Calculated properties

Within r2SCAN meta-GGA, the (11-20) surface of LaAuAs [P63/mmc] (6.6 Å film) is found to have a near-Fermi-level density of states (DOS, window half-width ≈ 0.2 eV) of 0.542 states/eV per atom.